Calculated properties

PET-OMat-S (machine-learned potential) predicts that magnesium cyanamide in P6$_3$/mmc, #194 has a ΔE$_f$ of -0.71 eV atom⁻¹. Experimentally, MgCN2 (R-3m) has a formation enthalpy of -60.3 kcal/mol (298 K). r²SCAN gives Zr8In4Cd3Ga in I4/mmm a ΔE$_f$ of -0.34 eV atom⁻¹. r²SCAN predicts that Al5 In1 P3 Sb3 in P3m1, #156 has a ΔE$_f$ of -0.35 eV atom⁻¹. N12 gives Au2 Ba1 Bi1 Sb1 in P2$_1$/m, #11 (remark: doubtful: it includes the strain energy of another functional's geometry) a ΔE$_f$ of -0.53 eV atom⁻¹. r²SCAN predicts that Fe1 O6 Sc2 V1 in R3, #146 has a ΔE$_f$ of -2.94 eV atom⁻¹. GGA-PBEsol gives PbCaFeN2 in C2/m a ΔE$_f$ of -0.29 eV atom⁻¹. r2SCAN+rVV10 gives Na1 Sb2 Te4 in P3m1, #156 a ΔE$_f$ of -0.13 eV atom⁻¹. LDA gives As1 In2 P5 Sb2 in I$\bar{4}$m2, #119 (remark: doubtful: it includes the strain energy of another functional's geometry) a ΔE$_f$ of 0.20 eV atom⁻¹. r²SCAN predicts that As1 Hg2 Sb3 Sn2 in Amm2, #38 has a ΔE$_f$ of 0.05 eV atom⁻¹. GGA-PBEsol predicts that O6 Pd2 Zr1 in P$\bar{3}$1m, #162 has a ΔE$_f$ of -1.38 eV atom⁻¹. HSE gives Mo3 Pt5 in P4/mmm, #123 a ΔE$_f$ of -0.34 eV atom⁻¹. LDA gives K1 Te3 in C2/m, #12 (remark: doubtful: it includes the strain energy of another functional's geometry) a ΔE$_f$ of -0.37 eV atom⁻¹. GGA-PBEsol gives PdCo2Ge2 in P4/mbm a ΔE$_f$ of -0.28 eV atom⁻¹. RPA@PBEsol gives Co3 Ge1 in Fm$\bar{3}$m, #225 (remark: doubtful: it includes the strain energy of another functional's geometry) a ΔE$_f$ of -0.06 eV atom⁻¹. PBEsol+D3(BJ) predicts that Ag1 Ba1 Sb1 in P$\bar{6}$m2, #187 has a ΔE$_f$ of -0.77 eV atom⁻¹. HSE predicts that Hf3Rh in Cmcm has a ΔE$_f$ of -0.42 eV atom⁻¹. GGA-PBEsol gives Mo1 Nb1 Ni1 Pt1 in Pmmm, #47 a ΔE$_f$ of -0.32 eV atom⁻¹. SevenNet-0 (machine-learned potential) gives C3 Ge4 Hf1 Si6 in Cm, #8 a ΔE$_f$ of 0.02 eV atom⁻¹. r2SCAN+D3(BJ) predicts that Hf1 S4 Sn1 in C2/m, #12 has a ΔE$_f$ of -1.18 eV atom⁻¹. RPA@PBEsol predicts that Cu1 Mn1 P2 Y1 in I$\bar{4}$m2, #119 (remark: not the ground state; doubtful: it includes the strain energy of another functional's geometry) has a ΔE$_f$ of -0.75 eV atom⁻¹. SevenNet-l3i5 (machine-learned potential) predicts that Sc6Zn6SnSi2 in C2/m has a ΔE$_f$ of -0.50 eV atom⁻¹. WC gives Mg2SnO3 in P2/m a ΔE$_f$ of -2.02 eV atom⁻¹. r2SCAN+rVV10 gives Co1 Mn2 Ni1 in P$\bar{6}$m2, #187 (remark: doubtful: the run may have ended in a false, metastable or unconverged electronic or spin state) a ΔE$_f$ of 0.32 eV atom⁻¹. HSE predicts that Ba2 Ca1 S4 Sr1 in Imma, #74 has a ΔE$_f$ of -2.26 eV atom⁻¹.